DFT results

[rVV10] SiSe2 in P-3m1, No. 164, +2.25% isotropic strain within the (0001) plane (remark: doubtful: the gap is so narrow that the bands may be inverted): CBM effective mass = 0.29 m0
[PET-OMat-S (machine-learned potential)] LaPt4NiGa2 in R-3m, No. 166: incompressibility = 131 GPa
[GGA-PBEsol] LaO2 in Fm-3m: DOS within ~0.2 eV of EF = 1.786 states/eV per atom, mean Fermi velocity ⟨vF⟩ = 1.738 10⁵ m/s
[LDA] W2ReSSe5 in Cm, No. 8, +3% isotropic strain within the (001) plane: DOS within ~0.2 eV of EF = 0.554 states/eV per atom
[PET-OMAD-S (machine-learned potential)] WRu6 in Immm, No. 71: minimum optical phonon frequency ω_min at the Γ point (imaginary modes negative) = 24.15 cm-1
[r2SCAN+rVV10] Fe3SiTe2 in P63/mmc: DOS within ~0.4 eV of EF = 0.451 states/eV per atom, spin polarization near EF = 3.03 %, Hill-averaged shear modulus GH = 23.76 GPa, E_Hill = 62.26 GPa, elastic stiffness coefficient c11 = 159.8 GPa, elastic stiffness coefficient c12 = 96.72 GPa
[HISS] CS2 in P42/mnm, at 1.5 GPa: CBM effective mass = 0.80 m0
[PBEsol+SOC] AmOCl in P4/nmm, No. 129, [110] axis strained by +2.25%, remaining dimensions unchanged: net magnetic moment μ = 1.9 Bohr magnetons per atom
[MGGAC] C10H10O4S2 in P-1, at 8 GPa: hole effective mass (harmonic mean over directions) = 1.039 m0
[SevenNet-0 (machine-learned potential)] IrAl7 in Fm-3m: volume = 15 Å^3/atom
[r²SCAN] Hf3Pt2NiSi3 in P3m1, No. 156: volume = 18 Å^3/atom
[WC] Mo3PtB4 in Pmmm, No. 47, [100] axis strained by +1.5%, remaining dimensions unchanged: DOS within ~0.2 eV of EF = 0.495 states/eV per atom
[GGA-PBEsol] chalcopyrite MgSiN2, -2.4% isotropic strain within the (001) plane: lattice strain Δd/d0 of the (001) planes = 3.687 %
[PET-OMat-S (machine-learned potential)] WPt3 in P63/mmc, No. 194: formation energy from the elements = -0.2 eV/atom
[HSE06] FePd5Sb in P4/mmm, No. 123, under uniaxial strain of -0.75% in the [110] direction: net magnetic moment μ = 0.0 Bohr magnetons per atom
[rSCAN] Ti3Ru2Cu in I4/mmm, No. 139, I4/mmm ordering, 67% unlike pairs: DOS within ~0.4 eV of EF = 0.649 states/eV per atom
[HSE03] Ba2Sr4N3H3 in C2/m, No. 12, +1.5% equibiaxial strain in (010), other strain components zero: theoretical energy band gap = 2.4 eV
[SevenNet-0 (machine-learned potential)] InGaAlSb3 in Cm, No. 8, under uniaxial strain of +1.5% in the [001] direction: total energy per atom referenced to zero strain = 0.723 meV/atom, applied uniaxial stress (σ > 0 for tension) = 0.484 GPa
[GGA-PBEsol] LiAgAl2Se4 in I-42m, No. 121: static k value = 8
[SevenNet-l3i5 (machine-learned potential)] Fe3Co3Pd2 in Fmmm, No. 69 (remark: without LO-TO splitting): top zone-centre optical mode = 273 cm-1
[r²SCAN] In2GaBNP3 in P1, No. 1: CBM effective mass = 0.16 m0
[SCAN+rVV10] Ta2Cr3C2N3 in P3m1, No. 156, -2.25% isotropic strain within the (0001) plane: DOS within ~0.2 eV of EF = 0.222 states/eV per atom, total energy per atom referenced to zero strain = 23.39 meV/atom, average in-plane stress (σxx + σyy)/2 (tensile > 0) = -18.29 GPa
[PET-OMat-S (machine-learned potential)] YScSb in I4/mmm, No. 139: minimum optical phonon frequency ω_min at the Γ point (imaginary modes negative) = 81.08 cm-1
[GGA-PBEsol] Mn4Co2SnSi in P-4m2, No. 115 (remark: doubtful): volume = 12 Å^3/atom
[OFR2] Mg2Sn3O8 in C2/m, No. 12, lattice parameters set to Mg2Ru3O8 values: theoretical lowest direct bandgap = 3.225 eV
[GGA-PBEsol] Zn3CrO6 in R3, No. 146: median of the energy distribution of optical transitions = 2.582 eV
[r2SCAN+D3(BJ)] Ca2LaNaSe4 in Cmmm, No. 65 (remark: doubtful: it includes the strain energy of another functional's geometry): formation energy from the elements = -2.2 eV/atom
[HSE06] Mn5Fe in Cm, +1.6% biaxial strain in the (100) plane, other dimensions held: DOS within ~0.2 eV of EF = 0.507 states/eV per atom, total energy per atom referenced to zero strain = 11.03 meV/atom, average in-plane stress (σxx + σyy)/2 (tensile > 0) = 10.43 GPa
[GGA-PBEsol] Hf3Co2Ag3 in P-62m, No. 189: formation energy from the elements = -0.2 eV/atom
[GGA-PBEsol] Li2MgBr4 in Cmmm, No. 65: volume = 23 Å^3/atom
[rVV10] C4H9PO4S in Pc, No. 7, under uniaxial strain of +3% in the [001] direction: theoretical energy band gap = 3.8 eV
[r2SCANh] KLuTe4 in P4/nbm, No. 125: theoretical energy band gap = 0.5 eV